compound  symmetry  method  remark  E_mix (ref. Pt₂PdCu₃ and Au₂PdCu₃, both P4/mmm) [meV/atom]
tetragonal PtAuPdCu₃ intermetallic  I4/mmm  LDA  doubtful: it includes the strain energy of another functional's geometry  -5.527